Computed values

DFT-r2SCAN gives CrRh3 (Pmmn) a nearest neighbours (Cr–Rh) of 2.65 Å and a nearest neighbours (Rh–Rh) of 2.65 Å.
DFT-r2SCAN gives rhombohedral IrIn3Na3O8 (No. 166) a nearest neighbours (Ir–O) of 2.03 Å, a nearest neighbours (In–O) of 2.19 Å and a nearest neighbours (Na–O) of 2.42 Å.
r2SCAN+rVV10 predicts that Cu2Sb (C2/m) has a nearest neighbours (Cu–Cu) of 2.41 Å and a nearest neighbours (Cu–Sb) of 2.62 Å.
r2SCAN+rVV10 predicts that Y5PdTe4 (I4/m) has a nearest neighbours (Y–Pd) of 2.76 Å and a nearest neighbours (Y–Te) of 3.08 Å.
r2SCAN+U predicts that orthorhombic RhMnO4 (No. 65) has a nearest neighbours (Mn–O) of 1.89 Å and a nearest neighbours (Rh–O) of 1.95 Å.
r2SCAN+rVV10 gives orthorhombic MnGdCsS3 (No. 63) a nearest neighbours (Mn–S) of 2.35 Å, a nearest neighbours (Gd–S) of 2.78 Å and a nearest neighbours (Cs–S) of 3.52 Å.
DFT-r2SCAN gives monoclinic PuSrGeO5 (No. 15) a nearest neighbours (Ge–O) of 1.77 Å, a nearest neighbours (Pu–O) of 2.10 Å and a nearest neighbours (Sr–O) of 2.43 Å.
r2SCAN+U+rVV10 gives MnHCl3 (P-1) a nearest neighbours (H–Cl) of 1.33 Å and a nearest neighbours (Mn–Cl) of 2.47 Å.
r2SCAN+rVV10 predicts that orthorhombic InBaNaSe3 (No. 63) has a nearest neighbours (In–Se) of 2.54 Å, a nearest neighbours (Na–Se) of 2.92 Å and a nearest neighbours (Ba–Se) of 3.33 Å.
r2SCAN+rVV10 predicts that orthorhombic GaRbBr4 (No. 62) has a nearest neighbours (Ga–Br) of 2.33 Å and a nearest neighbours (Rb–Br) of 3.48 Å.
DFT-r2SCAN gives orthorhombic SbP3O9 (No. 20) a nearest neighbours (P–O) of 1.46 Å and a nearest neighbours (Sb–O) of 2.08 Å.
DFT-r2SCAN predicts that YbTaF7 (P21/m) has a nearest neighbours (Ta–F) of 1.93 Å and a nearest neighbours (Yb–F) of 2.32 Å.
DFT-r2SCAN predicts that rhombohedral Au4IrRh3La8 (No. 166) has a nearest neighbours (La–Ir) of 2.89 Å, a nearest neighbours (La–Rh) of 2.90 Å and a nearest neighbours (La–Au) of 3.16 Å.
DFT-r2SCAN gives C14 Laves phase NbFe2 (P63/mmc) a nearest neighbours (Fe–Fe) of 2.41 Å and a nearest neighbours (Nb–Fe) of 2.81 Å.
DFT-r2SCAN predicts that trigonal Ca6N3IF2 (No. 164) has a nearest neighbours (Ca–N) of 2.43 Å, a nearest neighbours (Ca–F) of 2.62 Å and a nearest neighbours (Ca–I) of 3.25 Å.
r2SCAN+U predicts that monoclinic Pu2AgKCl8 (No. 10) has a nearest neighbours (Pu–Cl) of 2.68 Å, a nearest neighbours (Ag–Cl) of 2.70 Å and a nearest neighbours (K–Cl) of 3.03 Å.
DFT-r2SCAN gives monoclinic Ga4Pt2Sr3 (No. 12) a nearest neighbours (Pt–Ga) of 2.50 Å and a nearest neighbours (Sr–Ga) of 3.26 Å.
DFT-r2SCAN gives Y2Pd3AuAl4 (P-4m2) a nearest neighbours (Pd–Al) of 2.42 Å, a nearest neighbours (Au–Al) of 2.53 Å and a nearest neighbours (Y–Pd) of 3.25 Å.
DFT-r2SCAN gives tetragonal TiSiSb (No. 129) a nearest neighbours (Si–Si) of 2.56 Å, a nearest neighbours (Ti–Si) of 2.68 Å and a nearest neighbours (Ti–Sb) of 2.82 Å.
DFT-r2SCAN predicts that cubic Al2Sc6N (No. 225) has a nearest neighbours (Sc–N) of 2.18 Å and a nearest neighbours (Sc–Al) of 3.14 Å.
r2SCAN+U predicts that monoclinic Cr4La3SrO12 (No. 8) has a nearest neighbours (Cr–O) of 1.93 Å, a nearest neighbours (La–O) of 2.43 Å and a nearest neighbours (Sr–O) of 2.49 Å.
r2SCAN+rVV10 gives orthorhombic V2FeSe5 (No. 63) a nearest neighbours (Fe–Se) of 2.32 Å and a nearest neighbours (V–Se) of 2.50 Å.
DFT-r2SCAN predicts that monoclinic SnHg2F8 (No. 12) has a nearest neighbours (Sn–F) of 1.96 Å and a nearest neighbours (Hg–F) of 2.22 Å.
r2SCAN+rVV10 gives rhombohedral BiPbPdRb (No. 160) a nearest neighbours (Pd–Bi) of 2.79 Å, a nearest neighbours (Pd–Pb) of 2.90 Å and a nearest neighbours (Rb–Bi) of 3.68 Å.